According to N12, a Zn_Na center (site 1 of 2) in weberite Na2NiGaF7 (1 in every 8 substituted) (remark: not the ground state) has a total magnetic moment per cell of 7 μB and a largest local magnetic moment (spin contribution) of 1.552 μB.

According to HISS, FePt5Zn4 (P4/mmm) has a density of states within about 0.2 eV of the Fermi energy of 0.195 states/eV per atom, a spin polarisation near the Fermi level of -3.93 % and a largest local magnetic moment (spin contribution) of 3.514 μB.

At the optB86b-vdW level, a Bi_Pb center (site 2 of 2) in Pb3SnSe4 (Cmmm, orthorhombic) (16.7% Bi-doped) (remark: doubtful) shows a total magnetic moment per cell of 0.000 μB and a largest local magnetic moment (spin contribution) of 0.000 μB.

At the r²SCAN level, the AgSn(110) surface (I4/m, tetragonal) (t_film = 7.5 Å) shows a surface formation energy of 0.43 J/m2.

According to PBEsol, Sr4PbSe5 (I4/m) (remark: doubtful) has a conduction-band effective mass of 0.24 m₀.

According to r²SCAN, the MgCoGe(100) surface (P4/nmm, tetragonal) (t_film = 9.6 Å) has a surface formation energy of 1.52 J/m2.

At the r²SCAN+rVV10 level, the Rh2ZnIn5(001) surface (P4_2/m, tetragonal) (t_film = 10.7 Å) shows a surface formation energy of 1.46 J/m2.

According to HSE06, the BaPd2Au(10-10) surface (R-3m, rhombohedral) (t_film = 6.7 Å) has an electron work function of 3.11 eV.